Compound, Symmetry, Theory, Remark, Result
B2 Cs1 H8 Rb1, "P3̄m1, trigonal", r2SCAN, -, effective mass of electrons in the (001) plane 0.69 m0; c-axis electron effective mass 0.57 m0
sodium iron hafnium sulfide NaFeHfS₃, "P1̄, triclinic", HSE06, -, theoretical bandgap energy 0.83 eV
C₁₄H₁₅IO₄S, "P1̄, triclinic", r2SCAN+rVV10, -, Vzz(S) -20.0 ×10²¹ V/m²; asymmetry parameter of the electric field gradient at S 0.23; magnitude of CQ(S) 33.5 MHz; S NQR frequency ν_NQR (highest line) 16.9 MHz; Vzz(I) 107 ×10²¹ V/m²; asymmetry parameter of the electric field gradient at I 0.05
lithium holmium tungsten oxide LiHoW₂O₈, "P2/c, monoclinic", r2SCAN, 4f levels left out, energy above hull (E_hull) 0.0 meV/atom; ρ 7.68 g/cm³; heat of formation with spin-orbit effects included -2.740 eV/atom